DFT results

compound, case, functional, remark, result
Ir interstitial in a-SiO2, "defect charge 0, energetically preferred site of each cell, arithmetic mean over cells", PBEsol on r2SCAN geometries, not checked against measurements; a learned potential made the glass, incorporation energy with respect to bulk Ir 5.24 eV; solution energy with a gas-phase Ir atom as reference -3.14 eV
InGaZnO4 (amorphous), "Zn atom (bonded to 5 O; to 4 O without the defect; 3.46 Å from the defect) at interstitial H (charge -1; as H on metal; nearest metals Zn at 1.7 Å, In at 1.9 Å, Zn at 2.7 Å, In at 2.9 Å and Ga at 3.3 Å)", r2SCAN meta-GGA, "not checked against measurements; a learned potential made the glass; usually not the lowest form at this charge; includes a lasting rearrangement of the glass; without the cell's charged background, about 0.2 eV higher per unit of positive charge; with the core hole its sign may differ", "ΔEB(Zn 1s, initial state) with respect to the pristine-film Zn average 0.12 eV; ΔEB(Zn 1s, initial state) with respect to the same site in the defect-free cell -0.15 eV"
"V- and N-doped o-Hf0.5Zr0.5O2 (Pca2₁), V on 12.5% of cation sites and N on 6.25% of anion sites", "fully relaxed, one Hf14Zr14V4O60N4 SQS, uniform shift-across (SA) switching path through Pbcm, O passing through the cation planes", HSE06 on r2SCAN+rVV10 geometries, not checked against measurements, polarisation switching barrier 230.7 meV per formula unit
clean Ru(0001), "reaction SiCl4 → SiCl3* + Cl* (dissociative adsorption), 1.01 nm² simulation cell", rev-vdW-DF2//r2SCAN+rVV10, not checked against measurements; other bonds change too, energy change on going from the separated reactants to the product -3.06 eV